At the r²SCAN+rVV10 level, tBuCOOH adsorbed on amorphous SiO2 with 4.1 Si-CH3 per nm² (0.69 intact molecules per nm²) (remark: one small patch, and a learned potential made the glass; at best metastable, as a reacted form is lower in r2SCAN+rVV10) shows a shortest hydrogen bond (O-H···O), adsorbate H to acceptor of 1.82 Å, a maximum change in C–O bond length upon adsorption of -0.018 Å and a maximum change in O–H bond length upon adsorption of 0.014 Å. At the r²SCAN+rVV10 level, 1,4-di-tert-butyl-1,4-diazabutadiene adsorbed on hydroxylated α-Al2O3(0001), with 15.3 bridging OH per nm² (0.73 intact molecules per nm²) shows a minimum H-bond length, surface O-H···N (H···acceptor distance) of 2.39 Å and a maximum change in C–N bond length upon adsorption of 0.011 Å. At the r²SCAN+rVV10 level, trisilylamine adsorbed on TiN(111), with a full layer of O in the places of the next N, and H on one O in three (1.08 intact molecules per nm²) (remark: an idealized termination) shows a minimum H-bond length, surface O-H···N (H···acceptor distance) of 1.80 Å and a maximum change in Si–N bond length upon adsorption of 0.027 Å. At the r²SCAN+rVV10 level, BuPO3H2 adsorbed on Si(100)-(2×1), with one OH and one H on each dimer, and every OH on the same side of the row (coverage 0.42 per nm², intact) shows a d_min(H···O) for O-H···O hydrogen bonds donated by the surface of 1.56 Å, a maximum change in P–O bond length upon adsorption of -0.037 Å and a maximum change in O–H bond length upon adsorption of 0.033 Å. At the r²SCAN+rVV10 level, SiMe3(NHSiMe3) adsorbed on hydroxylated wurtzite ZnO(10-10), with 3.0 terminal OH, 3.0 bridging OH and 3.0 H2O per nm² (0.75 intact molecules per nm²) shows a minimum H-bond length, surface O-H···N (H···acceptor distance) of 1.90 Å, a maximum change in Si–N bond length upon adsorption of 0.013 Å and a maximum change in N–H bond length upon adsorption of 0.011 Å. At the r²SCAN+rVV10 level, O₃ on GaN(0001) terminated by a 3:1 mix of OH and H₂O on the top Ga atoms (0.95 intact molecules per nm²) (remark: the slab has an unscreened polarization field; the surface is metastable, as it has a lower form) shows a d_min(H···O) for O-H···O hydrogen bonds donated by the surface of 2.08 Å and a maximum change in O–O bond length upon adsorption of 0.007 Å. According to r²SCAN+rVV10, HI on hydroxylated anatase TiO₂(001) with 4.7 terminal OH per nm² (0.78 intact molecules per nm²) (remark: the real surface's reconstruction is left out; at best metastable, as a reacted form is lower in r2SCAN+rVV10) has a shortest I-H···O hydrogen bond length, from adsorbate H to acceptor O of 1.88 Å and a maximum change in I–H bond length upon adsorption of 0.032 Å. According to r²SCAN+rVV10, tBuOH adsorbed on β-Si3N4(0001) with 6.0 NH2 and 6.0 NH per nm² (0.67 intact molecules per nm²) has a shortest O-H···N hydrogen bond length, from adsorbate H to acceptor N of 1.79 Å and a maximum change in O–H bond length upon adsorption of 0.035 Å. At the r²SCAN+rVV10 level, MeSO3H adsorbed on amorphous Si2N2O with 1.7 NH2, 3.4 OH and 3.4 NH per nm² (coverage 0.85 per nm², intact) (remark: one small patch, and a learned potential made the glass; the surface is metastable, as it has a lower form; at best metastable, as a reacted form is lower in r2SCAN+rVV10) shows a shortest hydrogen bond (O-H···O), adsorbate H to acceptor of 1.56 Å, a maximum change in S–O bond length upon adsorption of -0.049 Å and a maximum change in O–H bond length upon adsorption of 0.048 Å.